Within rev-vdW-DF2//r2SCAN+rVV10, the reaction O-H* + O-Mg(OH)* → (O)2Mg* + H2O (condensation; following O-H* + MgCp2 → O-Mg(C5H5)* + CpH and then O-Mg(C5H5)* + H2O → O-Mg(OH)* + CpH; the grafted Mg is bonded to one O and two OH of the surface) on hydroxylated α-Al2O3(0001) surface bearing 15.3 bridging OH per nm² (periodic cell with a 1.37 nm² cross section) (remark: not checked against measurements) is found to have an energy of the separated products relative to the initial state of 1.31 eV, a reaction energy with the products still adsorbed of 0.27 eV and a desorption energy E_des of the gaseous product of 1.04 eV.

NH3 on (111)-oriented rhodium with a preadsorbed MeCp density of 1.9 × 10¹⁴ cm⁻² (simulation cell of 1.57 nm² in the surface plane) was studied in rev-vdW-DF2, where its d(N_ads–Rh_surf), shortest equals 2.14 Å and its N–H bond length in the adsorbate equals 1.02 Å.